- ZnAlBO4 [I-4], -1.6% biaxial strain in the (001) plane: PBEsol wavenumber of the lowest-lying optical phonon at the Brillouin zone centre (negative if imaginary) 185.4 cm⁻¹, mean electronic dielectric constant ε∞ 3.171, direction-averaged n(0) 1.781, Δn (ne − no) 0.003
- monoclinic SrPbCdO2Br2 [Cm]: r²SCAN formation energy per atom -1.84 eV per atom